1. GaPd2Ba(11-20) [P63/mmc, No. 194], 8.8 Å film: GGA-PBEsol surface energy σ 0.91 J m⁻²
2. NbYAsO(1 0 0) [P4/nmm, No. 129], 9.8 Å film: GGA-PBEsol surface energy σ 1.67 J m⁻²
3. GaInAgLa(1 1 0) [F-43m, No. 216], 12.6 Å film: GGA-PBEsol surface energy σ 0.82 J m⁻²
4. AgAu8Pd2(1 1 0) [C2/m, No. 12], 7.8 Å film: optB88-vdW (remark: doubtful: it includes the strain energy of another functional's geometry) surface energy σ 1.54 J m⁻²
5. Zr2MnIn2S6(0 1 0) [C2/m, No. 12], 10.9 Å film: r²SCAN (remark: not the ground state) surface energy σ 0.75 J m⁻²
6. Zr3Ir2AuAl3 [P-62m], (10-10) surface, 6.3 Å film: HSE (remark: doubtful: it includes the strain energy of another functional's geometry) surface energy σ 2.29 J m⁻²
7. La3ZnIn2 [P-3m1], (10-10) surface, 14.1 Å film: HSE (remark: doubtful: it includes the strain energy of another functional's geometry) surface energy σ 0.91 J m⁻²
8. LaRhSn [P-62m], (10-10) surface, 12.8 Å film: SevenNet-l3i5 (machine-learned potential) surface energy σ 0.71 J m⁻²
9. Ni5Ge(1 0 0) [Cmmm, No. 65], 3.5 Å film: SevenNet-0 (machine-learned potential) surface energy σ 1.80 J m⁻²
10. Ti2NiAl3 [P63/mmc], (10-10) surface, 13.2 Å film: HSE12s (remark: doubtful: it includes the strain energy of another functional's geometry) surface energy σ 1.83 J m⁻²
11. Zn3CuSr(1 0 0) [Cmcm, No. 63], 12.0 Å film: PET-OMat-S (machine-learned potential) surface energy σ 0.66 J m⁻²
12. Zn5MgSe4Te2(10-10) [P31m, No. 157], 12.4 Å film: PET-OMAD-S (machine-learned potential) surface energy σ 0.29 J m⁻²